ordered In0.25Al0.75As [No. 215], interstitial P, an ordered alloy; DD-RSH-CAM (remark: a lower state may be missing; this method missed its lab check); transition level above valence band (+1/-1): 1.30 eV; transition level below conduction band (+1/-1): 0.95 eV
alpha-quartz SiO2 [P3221], C on O's site next to interstitial Cu, net spin 1 μB at charge -2 and 0 μB at charge -3, in a metastable form at charge -2; HISS (remark: one charge is never the lowest (negative U); an unsure charge correction; this method missed its lab check); transition level above valence band (-2/-3): 6.59 eV; transition level below conduction band (-2/-3): 2.38 eV
4H-CSi, B substituting for C next to Mg substituting for Si, in its lowest form at each charge; r2SCAN (remark: the pair may not be bound; one charge would lose its carrier to a band; not checked against measurements); transition level above valence band (-2/-3): 2.64 eV; pressure coefficient of the transition level's height above the valence band (-2/-3): 5 meV/GPa; pressure coefficient of the transition level's depth below the conduction band (-2/-3): -2 meV/GPa
bixbyite O3Sc2, Pb substituting for Sc, on the 8a site with 6 O neighbours at a mean 2.12 Å; HSE06 (remark: spin-orbit coupling matters here, and is left out; the host's gap may be too narrow; this method missed its lab check); transition level above valence band (+1/-1): 2.96 eV; transition level below conduction band (+1/-1): 2.76 eV
2H-MoSe2 [No. 194], interstitial Mn; HSE06 (remark: a lower state may be missing; a less sure level; may be too deep; less sure for a partly filled d or f shell; this method missed its lab check); transition level above valence band (+1/0): 1.19 eV; transition level below conduction band (+1/0): 0.22 eV
rutile GeO2, vacancy on the O sublattice, net spin 0 μB at charge +2 and 1 μB at charge +1; HSE06 (remark: one charge is never the lowest (negative U)); transition level above valence band (+2/+1): 2.77 eV; transition level below conduction band (+2/+1): 1.01 eV
wurtzite ZnO [P63mc], Na on Zn's site next to S on O's site, in its lowest form at each charge; DD-r²SCAN (remark: not checked against measurements); transition level above valence band (+3/+1): 1.12 eV; pressure coefficient of the transition level's height above the valence band (+3/+1): -28 meV/GPa; pressure coefficient of the transition level's depth below the conduction band (+3/+1): 43 meV/GPa
h-BN [P63/mmc], B on N's site, net spin 0 μB at charge 0 and 1 μB at charge -1; DD-r²SCAN; transition level above valence band (0/-1): 3.94 eV; transition level below conduction band (0/-1): 2.80 eV
diamond cubic Si [Fd-3m], Sn on Si's site next to interstitial Ni, net spin 1 μB at charge +1 and 0 μB at charge 0; r2SCAN (remark: the pair isn't bound at some charges; one charge would lose its carrier to a band; depends on the cell's size; this method missed its lab check); transition level above valence band (+1/0): -0.06 eV; transition level below conduction band (+1/0): 0.83 eV
β-N4Si3, P substituting for Si next to a vacancy on the N sublattice, on the N site with 3 Si neighbours at a mean 1.74 Å, net spin 1 μB at charge +1 and 0 μB at charge 0; HISS (remark: one charge is never the lowest (negative U); this method missed its lab check); transition level above valence band (+1/0): 1.99 eV; transition level below conduction band (+1/0): 4.64 eV
bixbyite In2O3, Ag substituting for In, on the In site with 6 O neighbours at a mean 2.18 Å, net spin 0 μB at charge +2 and 1 μB at charge +1; DD-r²SCAN (remark: the host itself traps this carrier about as well); transition level above valence band (+2/+1): 0.82 eV; transition level below conduction band (+2/+1): 2.70 eV
substrate-free 1L 2H-WS2 with one As adatom; HSE06 (remark: such values missed their lab check); transition level above valence band (+1/0): 0.51 eV; transition level below conduction band (+1/0): 1.85 eV; transition level relative to the vacuum level (+1/0): -5.60 eV